Within r2SCAN+rVV10, the reaction O-H* + HfCp2Cl2 → O-Hf(C5H5)Cl2* + CpH (HfCp2Cl2 = dichlorobis(cyclopentadienyl)hafnium) at a full inhibitor layer of bis(dimethylamino)dimethylsilane (bound by SiMe2(NMe2)2 + H* → SiC4H12N* + C2H7N; 2.1 per nm²), less one molecule per cell, on amorphous SiO2 with 4.1 OH per 100 Å² of surface (1.45 nm² surface unit cell) (remark: not checked against measurements; one patch of a glass that a learned potential made; the reference layer relaxed to a lower form; the slab has a lower form) is found to have a transition-state energy relative to the separated reactants of 0.65 eV, a reaction barrier from the adsorbed state of 1.51 eV, a ΔE_TS = E_TS(with inhibitor) − E_TS(without inhibitor), best site on each surface of 0.57 eV, a reaction energy from the separated reactants to the adsorbed products of -0.77 eV and an overall energy change of reaction from isolated reactants to isolated products of -0.34 eV.
Within vdW-DF2, MoCl5(ads) on TiN(111) with oxygen termination (1 ML, next nitrogen sites) and an H:O ratio of 1:3 in the terminating layer, H being bound to O (intact molecule, surface coverage 1.08 nm^-2) (remark: not checked against measurements; an idealized termination; a bond of the surface opens) is found to have a binding energy to the surface (negative if bound) of -2.48 eV.
a stack of α-In2Se3 (fourfold side down), α-In2Se3 (fourfold side down) and α-In2Se3 (fourfold side up) (bottom to top) in AbBcA CbBaC AcBbA stacking (sites lettered from the bottom, anions in capitals) was studied in rev-vdW-DF2 with spin-orbit coupling (remark: not checked against measurements; rough, as the gap is nearly or fully closed), where its fraction of the CBM state localized on layer 2 from the bottom equals 66 % and its fraction of the CBM state localized on layer 3 from the bottom equals 30 %.
Within r2SCAN+rVV10, the ligand transfer F* + TiCl4 → Cl* + TiFCl3, which hands Cl to a top Sn atom (originally bonded to 6 F) on SnF4(001) (surface unit cell of 1.65 nm²) is found to have a length of the newly formed Cl-Sn bond in the product of 2.27 angstrom.
Within DFT-PBEsol, La3PbC in Pm-3m (geometry optimized at the r²SCAN level) is found to have a ballistic conductance per unit area across the (001) plane of 0.284 ×10¹⁵ S/m², a ballistic conductance per unit area across the (110) plane of 0.290 ×10¹⁵ S/m² and a ballistic conductance per unit area across the (111) plane of 0.297 ×10¹⁵ S/m².
Within harmonic transition-state theory on r2SCAN+rVV10//rev-vdW-DF2, the decomposition of surface-bound SiI2CH3 to surface-bound CH3 and SiI2 on silicon-terminated tetragonal MoSi2(112) (remark: the same calculation in rev-vdW-DF2 missed its lab check on barriers; a pose with a barely broken bond is lower; only an estimate, as no saddle converged) is found to have a log10(k_rev/s⁻¹) at 300 °C, per site at unit coverages of 0.9.
Within PW6B95-D3(BJ)//ωB97X-D3(BJ), the reactant complex of the gas-phase oxidative addition CuCl + N2H4 → Cu(NH2)2Cl (singlet) (remark: not checked against measurements) is found to have a ΔH(298 K) relative to separated reactants of -153.3 kJ mol⁻¹.
Within PBE0-D3(BJ)//ωB97X-D3(BJ), the removal of one hydrogen atom from an isolated CH2FO molecule to leave HCOF (parent molecule: fluoromethoxy radical) (remark: not checked against measurements) is found to have a bond dissociation energy at 0 K of 0.55 eV.
The Ga_i defect in InGaZnO4 in P2/m (cation-ordered structure, total magnetic moment 1 μB for q = +2 and 0 μB for q = +1, metastable configuration at q = +2) was studied in HISS + one-dimensional multiphonon theory with HSE06 coupling (remark: one charge is never the lowest (negative U); the same atoms are lower as another defect; near or past the s-wave limit, so it only shows fast capture; such values missed their lab check badly, and real capture can be far faster), where its direct nonradiative multiphonon electron capture cross section at T = 300 K, initial charge state +2 equals 7.3e-12 cm².
Within DD-PBE0 on r2SCAN+rVV10 geometries, a (001) superlattice of perovskite SrTiO3 and LaAlO3 (1 and 1 cation planes in turn, stress-free, space group P4bm) (remark: not checked against measurements) is found to have a calculated electronic band gap of 3.63 eV.
Within optB88-vdW//rev-vdW-DF2, the reaction CCHCHCHC* + O* → CCHCHCC* + OH* on the Mo(110) surface (remark: the same calculation in rev-vdW-DF2 missed its lab check) is found to have an activation energy relative to the separately adsorbed reactants of 1.82 eV.
Within DFT-r2SCAN, an O atom (bonded to 1 In and 3 Zn; 1.97 Å from the defect) at interstitial H (charge -1; as a hydroxyl; nearest metals Ga at 2.3 Å, In at 2.4 Å, Zn at 2.7 Å, In at 2.7 Å and Zn at 2.8 Å) in amorphous In-Ga-Zn-O (In:Ga:Zn = 2:1:2) (remark: not checked against measurements; a learned potential made the glass; it may ionize in a larger cell; metals trap two of the electrons, and in HSE06 such forms are almost never as stable as charge +1; without the cell's charged background, about 0.2 eV higher per unit of positive charge; with the core hole its sign may differ) is found to have an initial-state O 1s core-level shift (CLS) from the mean O binding energy in the defect-free film of -0.34 eV and an initial-state O 1s core-level shift (CLS) from the same atom's binding energy in the pristine structure of 0.08 eV.